PBEsol ΔSCF on r2SCAN+rVV10 geometries gives a C atom (bonded to 3 H and C; one of 2 alike) of intact adsorbed acetone on HfO2(-111) (monoclinic, clean surface) (adsorbed at a surface density of 0.76 × 10¹⁴ per cm²) (remark: not checked against measurements; a bond of the surface opens) a ΔBE(C 1s) relative to the C bonded to 3 H and C in gaseous (CH3)2CO of -1.58 eV. PBEsol predicts that the Σ5 (210)[001] symmetric tilt coincidence-site-lattice boundary in CsCl-type NiAl with Mn occupying the Al site (1 solute atom per 0.73 nm²) (remark: not checked against measurements) has a Rice-Wang ΔW_sep per solute, no solute migration to a better surface site after cleavage (< 0 embrittling) of 0.47 eV. r2SCAN predicts that an O atom (bonded to 2 In, 1 Ga and 1 Zn; 3.70 Å from the defect) at an O vacancy (charge 0; the missing O was bonded to 3 In and 1 Zn; nearest metals In at 1.7 Å, Zn at 1.9 Å, In at 2.5 Å, In at 2.6 Å and In at 3.2 Å) in amorphous oxide with a metal composition of In:Ga:Zn = 2:1:3 (remark: not checked against measurements; a learned potential made the glass; includes a lasting rearrangement of the glass; with the core hole its sign may differ) has an initial-state O 1s core-level binding energy shift relative to the O average in the defect-free film of 0.61 eV and an O 1s binding energy shift in the initial-state approximation, relative to the same atom without the defect of 0.10 eV. rev-vdW-DF2 gives MoSe2, 5 layers, stacked AbA BcB CaC BcB CaC (stacking listed bottom to top, anions in uppercase) (remark: not checked against measurements) a V_2 − V_1 (mean electrostatic potential at each layer's atoms, layers numbered from the bottom) of -43.4 mV, a V_3 − V_2 (mean electrostatic potential at each layer's atoms, layers numbered from the bottom) of -52.0 mV, a V_4 − V_3 (mean electrostatic potential at each layer's atoms, layers numbered from the bottom) of 49.8 mV and a V_5 − V_4 (mean electrostatic potential at each layer's atoms, layers numbered from the bottom) of -61.3 mV. r2SCAN gives As on Si's site next to interstitial F in diamond cubic Si in Fd-3m (net spin 0 μB at charge +2 and 1 μB at charge +1) (remark: one charge is never the lowest (negative U); the pair isn't bound at some charges; from an extrapolated curve; such values missed their lab check) a structural relaxation energy of the q = +1 state from the atomic positions of the q = +2 state of 0.08 eV and a HR factor, q = +1, starting at the q = +2 geometry of 4.8. LAK on r2SCAN geometries predicts that an O atom (bonded to 3 In and 1 Ga; 2.58 Å from the defect) at an O vacancy with one H 2.3 Å away (charge -1; as H on metal; the missing O was bonded to 3 In; the metals nearest to the vacant site are In at 1.3 Å, In at 2.0 Å, In at 2.5 Å, In at 3.7 Å and In at 3.8 Å) in a-InGaO (In:Ga = 3:1) (remark: such values missed their lab check; a learned potential made the glass; the structure isn't a minimum in HSE06; it may ionize in a larger cell; metals trap two of the electrons, and in HSE06 such forms are almost never as stable as charge +1) has a ¹⁷O quadrupole coupling C_Q (eQV_zz/h) of 2.52 MHz. r2SCAN+rVV10 predicts that a Sn monomer on Cu(111) (remark: this method missed its lab check on barriers) has a hopping barrier along the easiest diffusion direction of 0.047 eV. r2SCAN+rVV10//rev-vdW-DF2 predicts that a MeCp adlayer on the Rh(100) surface (A = 1.16 nm²) (remark: not checked against measurements; a forced packing, past saturation) has an E_form per adsorbate (mean, 4.3 nm⁻², reference states CH4(g), H2(g)) of 5.73 eV.